Simulation summary

| formula | space group | system | theory | remark | result |
|---|---|---|---|---|---|
| orthorhombic germanium selenide | - | substitutional silicon on the selenium site | DD-RSH-CAM | a further charge may be stable | most positive stable charge 0.00 e; lower end of the stable charge-state range -2 e |
| cubic diamond (carbon) | - | substitutional lanthanum atom | DFT-HSE06 | a charge may not be stable; not checked against measurements | most positive stable charge 2 e |
| B-Ta2O5 | C2/c | interstitial Li | r2SCAN with HSE06 band edges | a lower state may be missing | most positive stable charge 1 e; lower end of the stable charge-state range 0.00 e |
| indium gallium zinc oxide | R3m | substitutional strontium on the gallium site | DD-RSH-CAM | a lower state may be missing; the carriers may be the host's own; a charge may not be stable; a further charge may be stable; this method missed its lab check | most positive stable charge 1 e |
| wurtzite zinc oxide | P6_3mc | cobalt in an interstitial position | r2SCAN with HSE06 band edges | a lower state may be missing; a charge may not be stable; a further charge may be stable | most positive stable charge 3 e |
| GaAl7N8 | Cm | substitutional cadmium on the aluminum site, alloy with ordered site occupancy, 2a crystallographic site with 4 adjacent nitrogen atoms, 1.90 Å away on average | DFT-HSE06 | a lower state may be missing; a further charge may be stable; not checked against measurements | most positive stable charge 1 e; lower end of the stable charge-state range -1 e |
| zirconia | P4_2/nmc | substitutional arsenic on the zirconium site | r2SCAN with HSE06 band edges | this method missed its lab check | most positive stable charge 1 e; lower end of the stable charge-state range -1 e |
| sodium atom replacing tungsten in a free-standing 2H-WS2 monolayer | - | - | DFT-HSE06 | a charge is only barely stable | stable charge state, max. 1 e; lowest accessible stable charge state q -2 e |
| rutile TiO2 | P42/mnm | interstitial Mn | DFT-HSE06 | a lower state may be missing; a charge may not be stable; a further charge may be stable; this method missed its lab check | most positive stable charge 7 e |
| h-boron nitride | P6_3/mmc | substitutional selenium on the nitrogen site | DD-RSH-CAM | this method missed its lab check | most positive stable charge 1 e; lower end of the stable charge-state range -1 e |
| β-Ga2O3 | C2/m | interstitial Co | r2SCAN with HSE06 band edges | a lower state may be missing; a further charge may be stable; the carriers may be the host's own; a charge may not be stable | most positive stable charge 4 e |
| B-Nb2O5 | C2/c | interstitial Zn | r2SCAN with HSE06 band edges | a lower state may be missing; a further charge may be stable | most positive stable charge 2 e; lower end of the stable charge-state range 1 e |
| α-tellurium dioxide | - | substitutional antimony on the tellurium site | DFT-HSE06 | not checked against measurements | most positive stable charge 1 e; lower end of the stable charge-state range -1 e |
| t-tellurium | - | molybdenum in an interstitial position | DD-RSH-CAM | a lower state may be missing; a charge may not be stable; this method missed its lab check | most positive stable charge 2 e |
| 3R-molybdenum disulfide | R3m | aluminum in an interstitial position | DFT-HSE06 | a charge may not be stable; a lower state may be missing; this method missed its lab check | most positive stable charge 3 e |
| alpha-gallium nitride | - | substitutional hydrogen on the nitrogen site | r2SCAN with HSE06 band edges | - | most positive stable charge 2 e; lower end of the stable charge-state range 0.00 e |
| In4AsP3 | P-43m | fluorine in an interstitial position, alloy with ordered site occupancies | r2SCAN+rVV10 with HSE06 band edges | a lower state may be missing | most positive stable charge 0.00 e; lower end of the stable charge-state range -1 e |
| zinc-blende GeSi | F-43m | substitutional oxygen on the germanium site | DD-RSH-CAM | a further charge may be stable | most positive stable charge 0.00 e; lower end of the stable charge-state range -1 e |
| zinc-blende silicon carbide | - | substitutional niobium on the silicon site | r2SCAN with HSE06 band edges | a further charge may be stable | most positive stable charge 1 e; lower end of the stable charge-state range 0.00 e |
| In3AlAs4 | P-43m | Zr on Al's site, an ordered alloy | DD-RSH-CAM | this method missed its lab check | most positive stable charge 1 e; lower end of the stable charge-state range 0.00 e |
| zinc-blende GaSb | F-43m | interstitial P | DFT-HSE06 | a lower state may be missing; this method missed its lab check | most positive stable charge 1 e; lower end of the stable charge-state range -1 e |
| hafnium silicate | I4_1/amd | substitutional aluminum on the hafnium site | DD-RSH-CAM | a further charge may be stable; this method missed its lab check | most positive stable charge 1 e; lower end of the stable charge-state range -1 e |
| quartz-type germanium dioxide | - | substitutional arsenic on the germanium site | DFT-HSE06 | this method missed its lab check | most positive stable charge 1 e; lower end of the stable charge-state range -1 e |
| 1T-hafnium disulfide | P-3m1 | aluminum in an interstitial position | r2SCAN+rVV10 with HSE06 band edges | a further charge may be stable; a lower state may be missing | most positive stable charge 3 e; lower end of the stable charge-state range 0.00 e |
| zircon (ZrSiO4) | - | substitutional yttrium on the zirconium site | DD-RSH-CAM | a lower state may be missing; the carriers may be the host's own; a charge may not be stable; a further charge may be stable; this method missed its lab check | most positive stable charge 1 e |
| CuAu-ordered GaAlAs2 | - | substitutional hydrogen on the arsenic site, alloy with ordered site occupancies | DFT-HSE06 | a further charge may be stable | most positive stable charge 2 e; lower end of the stable charge-state range -2 e |
| zinc-blende gallium arsenide | - | substitutional carbon on the arsenic site | r2SCAN with HSE06 band edges | this method missed its lab check | most positive stable charge 0.00 e; lower end of the stable charge-state range -1 e |
| 2H-tungsten diselenide | - | substitutional barium on the tungsten site | DFT-HSE06 | - | most positive stable charge 0.00 e; lower end of the stable charge-state range -2 e |
| zinc-blende InP | F-43m | interstitial Ta | DFT-HSE06 | a lower state may be missing; a charge may not be stable; this method missed its lab check | most positive stable charge 5 e |
| InAl7N8 | Cm | B on Al's site, an ordered alloy, on the 4b site with 4 N neighbours at a mean 1.89 Å | DFT-HSE06 | - | most positive stable charge 1 e; lower end of the stable charge-state range 0.00 e |
| rhombohedral Sb2Te3 | R-3m | Fe on Sb's site | DD-RSH-CAM | a further charge may be stable; this method missed its lab check | most positive stable charge 0.00 e; lower end of the stable charge-state range -1 e |
| HfZrO4 | Cmmm | Bi on Hf's site | DD-RSH-CAM | this method missed its lab check | most positive stable charge 1 e; lower end of the stable charge-state range -1 e |